rev-vdW-DF2 run on Co(cyclo[CCHCHCHCH])Cp adsorbed on Co(0001) (remark: this method missed its lab check) finished: formation energy (against Co(s), CH4(g) and H2(g)) = 9.91 eV